DFT results

Within EAM (force field), tetragonal Ta₂W₂Co (#139) (remark: not the ground state) is found to have a single-crystal elastic constant C44 of 105.4 GPa, an isotropic Poisson ratio (VRH) of 0.312, a polycrystalline longitudinal elastic wave velocity vl of 4.362 km/s, a transverse sound velocity vt of the polycrystalline aggregate of 2.280 km/s and a ΘD (elastic) of 303.5 K.
Within SevenNet-0 (machine-learned potential), CsPdCl3 (C2/m) (on the lattice of CsPdBr3) (remark: doubtful: it relaxed to a cell whose proportions differ from the given one's by over 8%; without LO-TO splitting) is found to have a highest optical phonon frequency at Γ of 305 cm^-1.
cubic MnFe₂Ga (#225) (on the lattice of MnFe2Si) was studied in r2SCAN, where its magnetization M equals 1.53 μ_B/atom.
rhombohedral tin ditelluride (#166) (on the lattice of TiTe2) was studied in rVV10, where its lowest zone-center optical phonon frequency (negative if imaginary) equals 69.57 cm^-1.
Within HSE06, hexagonal HfVS₂Te₂ (#187) (on the lattice of HfMoS2Te2) is found to have an electronic density of states near the Fermi level (within about 0.2 eV) of 0.217 states/eV per atom, a spin polarization near the Fermi level of -41.53 % and a maximum local spin moment of 1.532 μ_B.
rhombohedral SbRhF₆ (#148) was studied in PBEsol, where its D_calc equals 4.750 g/cm³, its mean distance to the closest neighbouring atom equals 2.006 angstrom, its unit cell dimension a equals 5.320 angstrom, its unit-cell edge length c equals 14.49 angstrom and its Sb-site bond length averaged over the 6 nearest neighbours equals 2.174 angstrom.
Within PET-OMAD-S (machine-learned potential), tetragonal Mg₂AgGaTe₄ (#121) (+4.5% uniaxial strain along [001], other dimensions held) (remark: without LO-TO splitting) is found to have a highest optical phonon frequency at Γ of 245 cm^-1.
Within PBEsol, cubic BaSrFe₂N₆ (#225) is found to have a formation energy of 0.28 eV/atom.
Within r2SCAN, orthorhombic TaW₃Mo₄ (#47) (on the lattice of TaV3Mo4) is found to have a mean distance to the closest neighbouring atom of 2.666 angstrom and an average distance from the W site to the atoms in its nearest-neighbour shell of 2.822 angstrom.
V2Sn (I4/mmm) (-1% biaxial strain in the (100) plane) was studied in r2SCAN, where its volume equals 15.5 Å³ per atom.
Within HISS, V5Al (Cmmm) (at 5 GPa) is found to have a theoretical E_gap of 0.00 eV.
Within PBEsol, rhombohedral CdZn₄O₂Te₃ (#160) is found to have an electronic density of states near the Fermi level (within about 0.2 eV) of 0.132 states/eV per atom.
orthorhombic TaW₂CN₂ (#38) was studied in PET-OMAD-S (machine-learned potential), where its lowest zone-center optical phonon frequency (negative if imaginary) equals 126.2 cm^-1.
Within PBEsol on HSE06 bands+SOC, cubic BaSr₃Te₄ (#221) is found to have a one-third of the trace of the electron mobility tensor at 300 K of 56.14 cm²/Vs and a hole mobility μh at 300 K (averaged over directions) of 40.58 cm²/Vs.
Within HSE06, tetragonal Al₅As₂Sb₃ (#119) is found to have a theoretical E_gap of 1.42 eV.
As measured, unstrained ZnS (zinc blende, F-43m) has a band gap of 3.68 eV (direct, bulk). 15R-ZnS (R3m) (+4.5% biaxial strain in the (0001) plane) was studied in HSE06 (remark: doubtful: a label or description may not fit the structure that was computed), where its theoretical direct gap Eg,dir equals 3.003 eV.